{"formula": "IrSi", "sg": "Pnma", "case": "dissolved In, rich limits set by the pure elements or spontaneous vacancies, ignoring other compounds", "xc": "PBEsol on r2SCAN geometries", "remark": "not checked against measurements", "equilibrium activation energy for diffusion by the interstitial mechanism, relative to its most stable site (Ir-rich limit) [eV]": 4.44, "equilibrium activation energy for diffusion by the interstitial mechanism, relative to its most stable site (Si-rich limit) [eV]": 4.53}
{"formula": "V2N", "sg": "P-31m", "case": "Na impurity, chemical potentials bounded by the elemental phases or spontaneous vacancy formation, competing compounds not considered", "xc": "r²SCAN", "remark": "not checked against measurements", "equilibrium activation energy for diffusion by the interstitial mechanism, relative to its most stable site (V-rich limit) [eV]": 4.73, "equilibrium activation energy for diffusion by the interstitial mechanism, relative to its most stable site (N-rich limit) [eV]": 6.37}
{"formula": "Mo3Si", "sg": "Pm-3n", "case": "dissolved Cd, rich limits set by the pure elements or spontaneous vacancies, ignoring other compounds", "xc": "r²SCAN", "remark": "not checked against measurements; this route is in doubt", "equilibrium activation energy for diffusion by the interstitial mechanism, relative to its most stable site (Mo-rich limit) [eV]": 9.02, "equilibrium activation energy for diffusion by the interstitial mechanism, relative to its most stable site (Si-rich limit) [eV]": 7.70}
{"formula": "ZrN", "sg": "Fm-3m", "case": "Sb impurity, chemical potentials bounded by the elemental phases or spontaneous vacancy formation, competing compounds not considered", "xc": "RPBE on r2SCAN geometries", "remark": "not checked against measurements", "equilibrium activation energy for diffusion by the interstitial mechanism, relative to its most stable site (Zr-rich limit) [eV]": 8.42, "equilibrium activation energy for diffusion by the interstitial mechanism, relative to its most stable site (N-rich limit) [eV]": 10.15}
{"formula": "Ni3Si", "sg": "Pm-3m", "case": "Au impurity, chemical potentials bounded by the elemental phases or spontaneous vacancy formation, competing compounds not considered", "xc": "RPBE on r2SCAN geometries", "remark": "not checked against measurements", "equilibrium activation energy for diffusion by the interstitial mechanism, relative to its most stable site (Ni-rich limit) [eV]": 4.42, "equilibrium activation energy for diffusion by the interstitial mechanism, relative to its most stable site (Si-rich limit) [eV]": 4.78}
{"formula": "TiN", "sg": "Fm-3m", "case": "Cd impurity, chemical potentials bounded by the elemental phases or spontaneous vacancy formation, competing compounds not considered", "xc": "optB86b-vdW on r2SCAN geometries", "remark": "not checked against measurements", "equilibrium activation energy for diffusion by the interstitial mechanism, relative to its most stable site (Ti-rich limit) [eV]": 9.24, "equilibrium activation energy for diffusion by the interstitial mechanism, relative to its most stable site (N-rich limit) [eV]": 11.75}
{"formula": "HfB2", "sg": "P6/mmm", "case": "Ir impurity, chemical potentials bounded by the elemental phases or spontaneous vacancy formation, competing compounds not considered", "xc": "optB86b-vdW on r2SCAN geometries", "remark": "not checked against measurements; may not be converged with the cell's size; this route is in doubt", "equilibrium activation energy for diffusion by the interstitial mechanism, relative to its most stable site (Hf-rich limit) [eV]": 9.13, "equilibrium activation energy for diffusion by the interstitial mechanism, relative to its most stable site (B-rich limit) [eV]": 10.07}
{"formula": "CoSi2", "sg": "Fm-3m", "case": "dissolved V, rich limits set by the pure elements or spontaneous vacancies, ignoring other compounds", "xc": "PBEsol on r2SCAN geometries", "remark": "not checked against measurements", "equilibrium activation energy for diffusion by the interstitial mechanism, relative to its most stable site (Co-rich limit) [eV]": 3.28, "equilibrium activation energy for diffusion by the interstitial mechanism, relative to its most stable site (Si-rich limit) [eV]": 3.28}